crystal, space group, system, theory, remark, result
rock salt ThAs, -, -, PBEsol+SOC, -, phonon energy at which the cumulative resistivity at 77 K reaches 50% of its total 12 meV
K3(CO3)F, R-3c, hole carriers, HSE06+SOC, "The holes are so heavy that they may hop rather than move in bands, which the calculation assumes", Seebeck coefficient α for a doping density of 1e+18/cm³ at 900 K 794 μV K⁻¹; Seebeck coefficient α for a doping density of 1e+19/cm³ at 900 K 596 μV K⁻¹; Seebeck coefficient α for a doping density of 1e+20/cm³ at 900 K 397 μV K⁻¹; Seebeck coefficient α for a doping density of 1e+21/cm³ at 900 K 195 μV K⁻¹
Sr10FeRu4O20, I4/m, -, r²SCAN+U, -, rms atomic displacement of strontium per Cartesian direction at 0 K 0.040 Å; rms atomic displacement of iron per Cartesian direction at 0 K 0.037 Å; rms atomic displacement of ruthenium per Cartesian direction at 0 K 0.029 Å; rms atomic displacement of oxygen per Cartesian direction at 0 K 0.062 Å
HgCd3S4, P-43m, CB electrons, HSE06+SOC, -, largest ratio of power factor to scattering time at 300 K 1.5 ×10¹⁰ W/(m K² s); largest ratio of power factor to scattering time at 600 K 4.2 ×10¹⁰ W/(m K² s); largest ratio of power factor to scattering time at 900 K 7.5 ×10¹⁰ W/(m K² s)
O1-NiO2, P-3m1, hole carriers, r²SCAN+U+SOC, "The undoped crystal's own electrons and holes change the coefficient by 10 μV/K or more up to 10¹⁸ per cm³ at 900 K, and the second set's often at heavier doping and lower temperature too. Those values hang on the gap, and on giving electrons and holes the same relaxation time. HSE06 gives these bands a gap of 2.48 eV", Seebeck coefficient α for a doping density of 1e+18/cm³ at 300 K 777 μV K⁻¹; Seebeck coefficient α for a doping density of 1e+19/cm³ at 300 K 579 μV K⁻¹; Seebeck coefficient α for a doping density of 1e+20/cm³ at 300 K 381 μV K⁻¹; Seebeck coefficient α for a doping density of 1e+21/cm³ at 300 K 186 μV K⁻¹
ZnIn2GeN4, I-42m, at a temperature of 600 K, r2SCAN, -, ω at 50% κ_ph accumulation (100 nm grains) 88 cm^-1; ω at 90% κ_ph accumulation (100 nm grains) 163 cm^-1
NaGaGe2O6, C2/c, hole carriers, r²SCAN+SOC, -, Seebeck coefficient α for a doping density of 1e+18/cm³ at 300 K 675 μV K⁻¹; Seebeck coefficient α for a doping density of 1e+19/cm³ at 300 K 478 μV K⁻¹; Seebeck coefficient α for a doping density of 1e+20/cm³ at 300 K 284 μV K⁻¹; Seebeck coefficient α for a doping density of 1e+21/cm³ at 300 K 132 μV K⁻¹
BaMnBiF, P4/nmm, at a temperature of 300 K, r²SCAN+rVV10, -, 50% quantile of the κ_L-weighted phonon frequency distribution 38 cm^-1; 90% quantile of the κ_L-weighted phonon frequency distribution 79 cm^-1
Tl2PdCl4, P4/mmm, -, r²SCAN+rVV10, -, "root mean square atomic displacement (Tl, ∥ c, 298 K) 0.161 Å; square root of the mean-square displacement (MSD) of Tl along an axis normal to c at 298 K 0.179 Å; root mean square atomic displacement (Pd, ∥ c, 298 K) 0.150 Å; square root of the mean-square displacement (MSD) of Pd along an axis normal to c at 298 K 0.134 Å; root mean square atomic displacement (Cl, ∥ c, 298 K) 0.188 Å; square root of the mean-square displacement (MSD) of Cl along an axis normal to c at 298 K 0.146 Å"
SrSi6N8, Imm2, -, r2SCAN, -, rms atomic displacement of strontium per Cartesian direction at 0 K 0.048 Å; rms atomic displacement of silicon per Cartesian direction at 0 K 0.039 Å; rms atomic displacement of nitrogen per Cartesian direction at 0 K 0.051 Å
La3AgO6, P2/m, -, r2SCAN, -, phonon cutoff frequency 636 cm^-1; highest zone-center longitudinal optical phonon frequency 636 cm^-1
CaCd2As2, P-3m1, -, r2SCAN, -, clamped-ion dielectric permittivity ε(∞) 11.6; ionic dielectric constant 10.1; optical index n 3.41; linear birefringence 0.114; optical reflectivity at photon energies below E_g 0.299; electronic contribution to the polarizability 22.6 Å³ per formula unit
SrSnTeO6, P312, at a temperature of 600 K, r2SCAN, -, "median speed of the phonons responsible for heat conduction along the easiest heat-flow direction 2.3 km s⁻¹; median τ_ph (heat carriers, highest-κ direction) 6.4 ps"
ZnGeF6, P-31c, at 600 K, r2SCAN, -, median mean free path (MFP) of heat-conducting phonons 9.8 nm; median heat-carrier speed 2.5 km s⁻¹; median relaxation time of heat-carrying phonons 3.3 ps
DyPdSb, P6_3mc, -, r²SCAN+SOC, "The undoped crystal's own electrons and holes change the coefficient by 10 μV/K or more up to 10²⁰ per cm³ at 300 K, up to 10²⁰ at 600 K and up to 10²⁰ at 900 K, and the second set's often at heavier doping and lower temperature too. Those values, of which some even have their sign reversed, hang on the overlap, and on giving electrons and holes the same relaxation time. In the DFT code and without spin-orbit coupling, HSE06 gives these bands no gap", thermopower of the undoped material at 300 K assuming DOS-proportional scattering 113 μV K⁻¹; thermopower of the undoped material at 600 K assuming DOS-proportional scattering 78 μV K⁻¹; thermopower of the undoped material at 900 K assuming DOS-proportional scattering 58 μV K⁻¹
AlMoO4, Cmmm, -, r²SCAN+U, -, rms atomic displacement of aluminum per Cartesian direction at 298 K 0.061 Å; rms atomic displacement of molybdenum per Cartesian direction at 298 K 0.056 Å; rms atomic displacement of oxygen per Cartesian direction at 298 K 0.067 Å
RbCuO, I4/mmm, -, r²SCAN+SOC, "The undoped crystal's own electrons and holes change the coefficient by 10 μV/K or more up to 10¹⁸ per cm³ at 900 K, and the second set's often at heavier doping and lower temperature too. Those values hang on the gap, and on giving electrons and holes the same relaxation time. r2SCAN usually makes a gap too narrow; The holes are so heavy that they may hop rather than move in bands, which the calculation assumes", "intrinsic a-axis conductivity normalised by the relaxation time τ at 900 K 0.0022 ×10¹⁸ per Ω m s; conductivity-to-relaxation-time ratio (undoped, c direction, 900 K) 0.00045 ×10¹⁸ per Ω m s"
Rb2AgNbSe4, Fddd, -, HSE06, -, clamped-ion dielectric permittivity ε(∞) 4.46; optical index n 2.11; linear birefringence 0.271; optical reflectivity at photon energies below E_g 0.128; electronic contribution to the polarizability 32.3 Å³ per formula unit
α-RbN3, I4/mcm, holes, HSE06+SOC, -, largest ratio of power factor to scattering time at 300 K 10 ×10¹⁰ W/(m K² s); largest ratio of power factor to scattering time at 600 K 20 ×10¹⁰ W/(m K² s); largest ratio of power factor to scattering time at 900 K 22 ×10¹⁰ W/(m K² s)
Sr2Ca2BiSbO, I4mm, -, r²SCAN+rVV10, -, rms atomic displacement of strontium per Cartesian direction at 0 K 0.045 Å; rms atomic displacement of calcium per Cartesian direction at 0 K 0.050 Å; rms atomic displacement of bismuth per Cartesian direction at 0 K 0.034 Å; rms atomic displacement of antimony per Cartesian direction at 0 K 0.039 Å; rms atomic displacement of oxygen per Cartesian direction at 0 K 0.065 Å
NiScF5, C2/c, at a temperature of 300 K, r²SCAN+U, -, "median velocity of phonons carrying heat along the worst-conducting direction 2.0 km s⁻¹; median phonon lifetime (heat-carrying modes, minimum-κ direction) 1.4 ps"
BaSeS2, P-42_1m, -, r²SCAN+rVV10, -, mean on-site force constant Φ_ii of Ba 64 N/m; mean on-site force constant Φ_ii of Se 146 N/m; mean on-site force constant Φ_ii of S 104 N/m
FeGe4P4, P1, -, r2SCAN, -, largest longitudinal component of the piezoelectric stress tensor in any direction 0.27 C/m2; largest longitudinal piezoelectric charge coefficient 1.6 pC/N; maximum piezoelectric strain constant in shear 2.7 pC/N; hydrostatic charge coefficient d_h (absolute value) 1.5 pC/N; maximum g_33 over all directions 8.7 mV m/N; maximum thickness-mode electromechanical coupling coefficient k_t² 0.2 %
Ca4Bi2O9, P-3c1, at a temperature of 600 K, r2SCAN, -, grain-interior phonon thermal conductivity parallel to a at 100 nm grain size 2.4 W/(m K); phonon thermal conductivity in the b direction inside one 100 nm grain 2.4 W/(m K); κ_L along c in a single 100 nm grain 1.9 W/(m K)